Within DFT (r2SCAN), Pt3Zn4 [R-3m] is found to have a second-order elastic constant C33 of 218.1 GPa, a second-order elastic constant C44 of 22.34 GPa, a νH of 0.394, an isotropic aggregate VP of 3.945 km/s, a shear sound speed (polycrystalline) of 1.653 km/s and a Debye temperature derived from elastic moduli of 224.0 K.
Within DFT (PBEsol), La₂MnCo₃P₄ [P4̄m2] is found to have a second-order elastic constant C33 of 227.2 GPa, a second-order elastic constant C44 of 114.0 GPa, a νH of 0.254, an isotropic aggregate VP of 6.275 km/s, a shear sound speed (polycrystalline) of 3.604 km/s and a Debye temperature derived from elastic moduli of 487.5 K.
Within DFT (r2SCAN), Sc3Ir2Ag3 [P-62m] is found to have a second-order elastic constant C33 of 155.6 GPa, a second-order elastic constant C44 of 47.01 GPa, a νH of 0.324, an isotropic aggregate VP of 4.281 km/s, a shear sound speed (polycrystalline) of 2.186 km/s and a Debye temperature derived from elastic moduli of 276.3 K.
Ba2Zr2N5 [P4/mmm] (on the lattice of Ba2Zr2O5) was studied in DFT (PBEsol), where its second-order elastic constant C33 equals 151.1 GPa, its second-order elastic constant C44 equals 58.87 GPa, its νH equals 0.360, its isotropic aggregate VP equals 5.703 km/s, its shear sound speed (polycrystalline) equals 2.670 km/s and its Debye temperature derived from elastic moduli equals 356.0 K.
Within DFT (r2SCAN), CoAu₃Sn₄ [P3̄m1] is found to have a second-order elastic constant C33 of 163.6 GPa, a second-order elastic constant C44 of 42.58 GPa, a νH of 0.350, an isotropic aggregate VP of 3.604 km/s, a shear sound speed (polycrystalline) of 1.730 km/s and a Debye temperature derived from elastic moduli of 209.9 K.
Within DFT (PBEsol), Gd3ZrO [P-4m2] is found to have a second-order elastic constant C33 of 116.3 GPa, a second-order elastic constant C44 of 52.69 GPa, a largest on-site spin moment of 6.944 μ_B, a νH of 0.280, an isotropic aggregate VP of 3.908 km/s and a shear sound speed (polycrystalline) of 2.161 km/s.
Within DFT (PBEsol), HfTaGe [I4/mmm] is found to have a second-order elastic constant C33 of 336.9 GPa, a second-order elastic constant C44 of 80.16 GPa and a νH of 0.320.
Within DFT (PBEsol), HfV5Cr2 [I4/mmm] is found to have a second-order elastic constant C33 of 279.2 GPa, a second-order elastic constant C44 of 21.26 GPa, a νH of 0.412, an isotropic aggregate VP of 5.345 km/s, a shear sound speed (polycrystalline) of 2.067 km/s and a Debye temperature derived from elastic moduli of 294.0 K.